First-principles data

CCSD(T)//ωB97X-D3(BJ) run on gas-phase dissociative electron attachment e⁻ + 1-C6H12 → CH3CH2CH2CHCHCH2 + H⁻, parent molecule: 1-hexene (remark: not checked against measurements) finished: thermodynamic threshold (T = 0 K) = 2.89 eV
ωB97M-V//ωB97X-D3(BJ) run on gas-phase dissociative ionization e⁻ + ZrCpMe2 → ZrCpMe⁺ + CH3 + 2 e⁻ (remark: not checked against measurements) finished: thermodynamic threshold (T = 0 K) = 8.77 eV